Simulation summary

Within HSE06 ΔSCF on r2SCAN+rVV10 geometries, a surface O atom (bonded to H and 2 Al; donating an H bond to O; 2.5 Å below the adsorbate-free surface's top heavy atom) beside intact adsorbed octafluorocyclobutane on amorphous Al2O3 with 7.2 OH groups/nm² (coverage 0.90 per nm²) (remark: its lab check passed, but had no case like this; one small patch, and a learned potential made the glass; the surface is metastable, as it has a lower form; a bond of the surface opens) is found to have an O 1s BE (vs. E_vac of the adsorbate-free surface, one-point calibration to experiment) of 537.80 eV and an O 1s chemical shift referenced to the substrate's own O 1s line of 1.81 eV.